Simulation summary

DD-PBE0 on HSE06 geometries run on β-Ga2O3, substitutional tungsten impurity at the gallium site (W_Ga), charge +1, spin 1, on the Ga site with 6 O at a mean 2.00 Å, about C1 symmetry, nucleus: W with 6 O at 1.95 to 2.11 Å, part of the defect and with the most spin (remark: transition-metal guests' couplings missed their lab check; the orbital term is left out, and may be large; the isotropic part lacks core polarization) finished: axial part b of the tungsten-183 hyperfine interaction (A∥ = a_iso + 2b) = 17.2 MHz